First-principles data

* Mg3Al2N4 [C2/c]: DFT-HSE06 volume per atom 11 Å³ per atom
* Pb7MgTi12O32 [Cm]: HSE06+D3 volume per atom 13 Å³ per atom